Computed values

ReSc2 (space group I4/mcm) by r²SCAN -> ΔEf -0.07 eV atom⁻¹
VO (space group Pmmn), (120) surface by r²SCAN -> E_surf 2.05 J m-2